DFT results

With PBEsol at r²SCAN's lattice, we obtain for Be on Ga's site next to a vacancy of As in CuAu-I ordered InGaAs2 (space group P-4m2) (In and Ga in alternate (001) planes (the real alloy is mostly random), charge 0, Cs symmetry) an average distance between the defect Be and its 3 neighbouring As atoms in a supercell of 64 lattice sites sampled at a single k-point of 2.234 Å.